According to binary-encounter-Bethe (BEB) theory on G0W0 levels//ωB97X-D3(BJ), gaseous SnO (name: tin monoxide) (remark: this method missed its lab check) has a peak electron-impact total ionization cross section (TICS) of 6.14 Å².

At the HSE06 on r2SCAN+rVV10 geometries level, the (010) 180° DW in polar Pca21-phase HfO2 (Pbca-like wall (tetragonal mode reversed, polar layers in register), ε_a = +3%, ε_b = 0%) (remark: not checked against measurements) shows a σ_DW of 36.4 mJ/m².

According to r2SCAN+rVV10 on r2SCAN geometries, an Mo atom dissolved interstitially in amorphous ZrO2 (charge state q = +3, electron chemical potential at midgap, average over the cells' most stable sites) (remark: not checked against measurements; a learned potential made the glass) has an insertion energy relative to bulk Mo of -0.54 eV and a solution energy relative to a free Mo atom of -6.53 eV.

At the DFT (r2SCAN) level, vacancy-mediated migration of bismuth in hafnium nitride (Fm-3m) (N-site species + V_N pair, chemical-potential range cut off by elemental precipitation or spontaneous vacancies, stability against other compounds not imposed) (remark: this method missed its lab check; diffusion in real samples may be far faster) shows a Q with thermal equilibrium vacancies (Hf-rich limit) of 2.68 eV and a Q with thermal equilibrium vacancies (N-rich limit) of 3.57 eV.

At the DFT (r2SCAN) level, GaN (wurtzite), Sr content 8.33% and Zr content 8.33% of cation sites (relaxed lattice parameters and positions (zero stress), one Ga40Sr4Zr4N48 SQS, no configurational averaging) (remark: the same calculation in r2SCAN+rVV10 missed its lab check) shows an optical dielectric constant normal to the c-axis of 5.84 and an ε_∞ parallel to c of 6.02.

According to HISS, a vacant O site near the interface of (001)-oriented monoclinic HfO2 on amorphous SiO2 (0.8 Å inside the m-HfO2 layer, measured from interface 2) (remark: one site in one model; the same calculation in HSE06 missed its lab check) has a thermodynamic transition level ε(+1/0) referenced to the valence band maximum of monoclinic HfO2 of 4.86 eV and a thermodynamic transition level ε(0/-1) referenced to the valence band maximum of monoclinic HfO2 of 6.12 eV.

At the harmonic transition-state theory on r2SCAN+rVV10//rev-vdW-DF2 level, Si2Cl6* → SiCl2SiCl3* + Cl* on Si-terminated tetragonal MoSi2(112) with 6.5 Cl/nm² preadsorbed (simulation cell of 1.24 nm² in the surface plane) (remark: the same calculation in rev-vdW-DF2 missed its lab check on clean surfaces' barriers; the saddle has no imaginary mode on a rigid slab; the surface itself rearranges; the layer rearranges into a higher form than its reference, and a lower one may exist; may include a further rebuilding of the surface; the barrier may be too low, as DFT didn't follow the whole path; may be too fast, as any rise to the separated fragments isn't counted) shows a decadic logarithm of the reactive sticking coefficient at 300 °C in the absence of blocking by the layer of -14.9.

According to LAK with a full core hole on r2SCAN geometries, an O atom (neighbours Zn at 1.93 Å (which has 4 O), Zn at 2.05 Å (5 O), Zn at 2.05 Å (6 O), In at 2.12 Å (6 O)) in amorphous In-Zn oxide (In:Zn = 1:1) (defect-free, quenched sample 6, 1 eV broadening, energy scale calibrated to ZnO's measured peak) (remark: not checked against measurements; a learned potential made the glass) has an O K-edge XANES peak height (absolute cross section, peak 1 of 2) of 1.13 Mb and an O K-edge XANES peak height (absolute cross section, 2nd of 2 peaks) of 0.84 Mb.

According to DFT (PBEsol), wurtzite ZnS with Cd on 50% of the cation sites (stress-free, one quasi-random Zn24Cd24S48 cell, single domain) (remark: not checked against measurements) has a C11 of 102 GPa, a C12 of 55 GPa, a C13 of 46 GPa, a C33 of 117 GPa and a C44 of 20 GPa.

According to r2SCAN-D4/SMD//B3LYP-D4, the aqueous cleavage of the Si-H bond of SiH(SiH3)F-H (a cluster model of silicon) by OH⁻ (3 further explicit waters, etchant at 1 mol/L, associative path) (remark: this method missed its lab check; in ωB97M-V/SMD it lies below a neighboring minimum, so is no barrier from that side) has a Gibbs free energy of TS3 (H transfer) relative to the separated reactants at 25 °C of 1.6 kJ/mol.

At the RPBE level, ruthenium monosilicide (Pm-3m) (uniaxial tension along [100] superimposed on a constant hydrostatic tensile stress of 2 GPa, other stress components relaxed, stress and strain relative to the hydrostatic state) (remark: not checked against measurements; in r2SCAN an instability sets in before the peak) shows an ideal tensile strength σ_ideal at the first Cauchy stress maximum of 24.9 GPa and a critical engineering strain ε_c at peak tensile stress of 10 %.

According to HSE06 ΔSCF on r2SCAN geometries, the complex formed by gallium-site magnesium and gallium-site germanium in gallium nitride (charge 0, atom: N with 1 Ge at 1.84 Å, 2 Ga at 1.95 to 1.96 Å and 1 Mg at 2.07 Å, 1.8 Å from the defect) (remark: such values missed their lab check) has a N 1s XPS chemical shift relative to the defect-free host of 0.03 eV.

According to rev-vdW-DF2, an ordered monolayer of the carboxylic acid C9H18O2 (R-COOH → RCOO* + ½ H2, R = octyl) on Ni(111) (clean surface) (1-molecule cell, 4.81 molecules/nm²) (remark: not checked against measurements) has a ΔE_rxn per molecule (vs uncoated surface + gas, negative if favourable) of -1.47 eV, an areal reaction energy ΔE/A (uncoated surface and gas as reference, ΔE < 0 favorable) of -7.1 eV/nm² and a work function of the unfunctionalized surface of 5.36 eV.

At the hybrid DFT (HSE06) level, the Sb-on-B substitutional defect paired with a neighbouring H adatom in unsupported monolayer h-BN (remark: depends on the cell's size; not checked against measurements) shows a formation energy when neutral (from solid Sb, H2 gas and α-B) of 5.17 eV.

According to RPBE, ruthenium (Fm-3m) (uniaxial strain ⊥ (100), zero transverse strain) (remark: past the first instability in r2SCAN) has a true stress at 27% tensile strain of 49.6 GPa, a true stress at 30% tensile strain of 48.7 GPa and a true stress at 33% tensile strain of 47.3 GPa.

According to RPBE//rev-vdW-DF2, the reaction CH3CH(CH3)OH* → CH3C(CH3)OH* + H* on Ir(111) precovered with 1.9 (MeCp) per nm² (1.61 nm² cell) (remark: it binds differently on the clean surface; the clean surface's cell may differ in width) has an E_TS(covered) − E_TS(clean), both relative to the gas phase of 0.41 eV.